- Zr5Ga3 [No. 193]: r2SCAN+rVV10 density 6.82 g cm⁻³, E_hull (compound itself excluded from the hull) 12 meV per atom, cohesion energy 5.47 eV per atom, DOS at E_F 0.64 per eV per atom